Computed values

RuPd3La2Ge4 (No. 115), neutral Ru on the Pd site (Ru_Pd) (5-fold site), 30-atom cell, from the pure elements; HSE06 hybrid DFT (remark: doubtful: it includes the strain energy of another functional's geometry); formation energy: 0.9 eV
NiSiP2 (P-4m2), neutral P vacancy, 32-atom cell, from the pure elements; r2SCAN meta-GGA; formation energy: 3.2 eV